[HSE06@PBE] Cd2SSe (P3m1), (11-20) surface, 8.6 Å film: theoretical band gap = 2.46 eV
[PBE0] Si2SnC (P31m): theoretical band gap = 1.50 eV
[optB88-vdW] ordered GeTe0.5Se0.5 (Pm) (remark: doubtful): theoretical band gap = 0.31 eV
[GGA-PBEsol] PtCo2Fe3 (Cmmm): theoretical band gap = 0.00 eV
[HSE06@PBE] zinc-blende GaN (F-43m), (110) surface, 9.5 Å film: theoretical band gap = 2.81 eV [measured: bulk GaN (sphalerite, F-43m): band gap = 3.27 eV]
[HSE06@PBE] AlGa2SbAs2 (Imm2): theoretical band gap = 1.12 eV
[GGA-PBEsol] chalcopyrite copper aluminum diselenide (I-42d): theoretical band gap = 0.95 eV [measured: band gap = 2.67 eV (chalcopyrite)]
[GGA-PBEsol] Ta3HfO8 (C2/m): theoretical band gap = 0.00 eV
[PBE+D3(BJ)] SnTaSe4 (C2/m), 2D slab, 2 layers: theoretical band gap = 0.00 eV
[rev-vdW-DF2] CuAu-ordered GaSb0.5As0.5 (P-4m2): theoretical band gap = 0.00 eV [measured: GaSb0.5As0.5 (alloy, F-43m): band gap = 0.81 eV]
[GGA-PBE] GeAlAsSe(1 1 0) slab (P4/mmm), 8.2 Å film: theoretical band gap = 0.00 eV
[TPSS] ordered ZnSe0.5Te0.5(11-20) slab (P3m1), 8.4 Å film: theoretical band gap = 2.03 eV [measured: bulk ZnSe0.5Te0.5 (alloy, F-43m): band gap = 2.3 eV]
[LDA] ordered TiSnS3.5Se0.5 (Cm): theoretical band gap = 0.00 eV
[HSE] MnLi4Na2Cl8 (I4/mmm): theoretical band gap = 5.56 eV
[HSE06@PBE] InI, (010) film, about 12 Å thick, with K for the outermost In: theoretical band gap = 1.81 eV
[HSEsol] YInAl2O6 (R32): theoretical band gap = 3.74 eV